DFT results

At the DFT-PBEsol level, BiSbTe2Se2 in Cm (1 + 1 superlattice) (remark: doubtful) shows a mean electron effective mass of 0.20 m_e.

According to BEEF-vdW, CuInSSe in Pm (2 + 2 superlattice) has a shear modulus (Hill average) of 21.84 GPa, a Young's modulus (Hill average) of 57.75 GPa, a Poisson's ratio (Hill average) of 0.322, a longitudinal speed of sound in a polycrystal of 4.087 km/s, a transverse speed of sound in a polycrystal of 2.095 km/s and an elastic Debye temperature of 241.8 K.

At the DFT (r2SCAN) level, CrMnTi4 in Cmme (2 + 2 superlattice) shows a formation energy of 0.01 eV/atom.

According to DFT-PBEsol, Ga4AsPSb2 in C2/m (1 + 1 superlattice) has a volume of 20.3 Å³/atom.

According to DFT-PBEsol, BiCd2Rb2Sb in P4mm has a volume of 34.1 Å³/atom.

According to DFT-PBEsol, NbPtGe in Pnma has a formation energy of -0.59 eV/atom.

According to DFT-PBEsol, CoIr2Mn in P4/mmm has a bulk modulus of 300 GPa.

According to SG4, CaMg2Sb2 in I4/mmm has a formation energy of -0.53 eV/atom.